{"formula": "addition reaction Ta((CH₃)₃CN)(N(CH₃)₂)3 + SiH₂Cl₂ → Ta(SiH₂ClNC(CH₃)₃)(N(CH₃)₂)3Cl in the gas phase", "xc": "ωB97X-D3(BJ)", "Si···Cl separation in the product after cleavage of this bond [Å]": 3.52, "residual Si···Cl Mayer bond order in the product after cleavage of that bond": 0.00, "r(Ta–Cl) for the bond formed in the product [Å]": 2.46, "Mayer's bond order for the new tantalum-chlorine bond in the reaction product": 0.95, "r(Si–N) for the bond formed in the product [Å]": 1.69, "Mayer's bond order for the new silicon-nitrogen bond in the reaction product": 1.14}
{"formula": "entrance-channel complex of the gas-phase ZnCl₂ + SiH(CH₃)₃ → ZnHCl + SiCl(CH₃)₃ exchange reaction", "case": "multiplicity = 1", "xc": "ωB97X-D3(BJ)", "r_Si–Cl (bond formed during the reaction) [Å]": 3.86, "Mayer bond order for the silicon–chlorine bond established in the course of the reaction": 0.00}
{"formula": "the transition state of the gas-phase ligand exchange RhCl(CO)2 + SiF4 → RhF(CO)2 + SiClF3", "case": "singlet path, step 1 of 2", "xc": "ωB97X-D3(BJ)", "r_Si–Cl (bond formed during the reaction) [Å]": 2.30, "Mayer bond order for the silicon–chlorine bond established in the course of the reaction": 0.69}
{"formula": "gas-phase formation of SiCl₃NHN(CH₃)₂ and HCl from SiCl₄ and (CH₃)₂NNH₂ by protonolysis", "xc": "ωB97X-D3(BJ)", "distance between the Si and Cl atoms of the reacting bond in the first reactant [Å]": 2.02, "Mayer bond index for the Si-Cl bond that reacts in the first reactant": 1.25, "net charge on the Si atom in reactant 1 by Hirshfeld partitioning [e]": 0.34, "d(H–N) of the reacting bond in the second reactant [Å]": 1.01, "BO_Mayer(H–N) of the reacting bond in reactant 2": 0.99}